First-principles data

Crystal, Symmetry, Case, Functional, Remark, Result
Br6 Cu2 V1, C2/c, -, r2SCAN+U+rVV10, -, avg. Bader vol. (Cu) 14.0 Å3; avg. Bader vol. (V) 10.3 Å3; avg. Bader vol. (Br) 33.0 Å3
Pm4N2S3, C2/m, -, DFT-r2SCAN, 4f levels left out, energy above the convex hull 0.0 meV per atom; theoretical density 5.56 g/cm³
B9 Cs2 Hg1 Se9, P-1, -, DFT-r2SCAN, -, elastic modulus c24 4.1 GPa; elastic modulus c25 -2.6 GPa; elastic modulus c26 -2.8 GPa; elastic modulus c34 6.8 GPa; elastic modulus c35 -5.7 GPa; elastic modulus c36 -2.7 GPa
Ba2 Fe1 Sb1 Se5, Pnma, -, r2SCAN+rVV10, -, "hole effective mass along b 1.9 m_e; m*h,a 7.1 m_e; hole effective mass along the c axis 12 m_e"
Nb1 Pd1 Ti1, P-3m1, -, DFT-r2SCAN, -, Ti 3d projected DOS at the Fermi level (states/eV per Ti atom) 1.05; Nb 4d projected DOS at the Fermi level (states/eV per Nb atom) 0.77; Pd 4d projected DOS at the Fermi level (states/eV per Pd atom) 0.23
KAgUS3, Cmcm, -, r2SCAN+rVV10, -, formation enthalpy -1.4 eV atom⁻¹
C13H12O3, P21, -, r2SCAN+rVV10 shifted to the HSE06 gap, -, refractive index extrapolated to infinite wavelength 1.76; ε_inf 3.10; refractive index n (λ = 589 nm) 1.81; birefringence in the long-wavelength limit 0.301; 589 nm birefringence 0.355; reciprocal dispersive power 19
Ag1 Ga3 La2, Fmmm, -, DFT-r2SCAN, -, unscreened plasma frequency 2.82 eV; square root of the mean-square Fermi velocity 3.25 ×10⁵ m/s; electrical resistivity times electron MFP 22.6 ×10⁻¹⁶ Ω m²; smallest intraband plasma frequency 2.57 eV; largest principal plasma frequency 3.03 eV; resistivity × MFP along the best axis 17.5 ×10⁻¹⁶ Ω m²
In3 Mg7, C2/m, -, DFT-r2SCAN, -, average QTAIM charge of Mg 1.19 e; average QTAIM charge of In -2.78 e
Pt1 Sb2 Sr2, C2/m, 121Sb Mössbauer effect, r2SCAN+rVV10, -, mean IS (vs. InSb) 0.92 mm/s
Mg4 S1 Te3, Pmm2, -, DFT-HSE06, -, calculated band gap Eg 2.6 eV
Ba2 Si3 Zn6, P-62m, -, DFT-r2SCAN, -, rigidity modulus 35.1 GPa; Young's modulus 87.7 GPa; Poisson's ratio 0.25; theoretical density 5.46 g/cm³; B 58.1 GPa; universal anisotropy index A^U 0.32